r2SCAN meta-GGA predicts that Sc₂Te (space group Pnma, no. 62) has a Sc-projected mean phonon frequency of 180 cm^-1 and a Te-projected mean phonon frequency of 117 cm^-1.
r2SCAN+U predicts that CrBiSr₂O₆ (space group C2/m, no. 12) (remark: without LO-TO splitting) has a highest phonon wavenumber at q = 0 (without LO–TO splitting) of 671 cm^-1.
r2SCAN meta-GGA gives SrTaO3 (space group P4/mbm) (remark: has imaginary modes) a most imaginary phonon frequency of -25 cm^-1.
r2SCAN+SOC gives KNiIO6 (space group P312) (remark: The holes are so heavy that they may hop rather than move in bands, which the calculation assumes) an undoped Seebeck coefficient at 900 K in the density-of-states scattering model of -294 μV K⁻¹.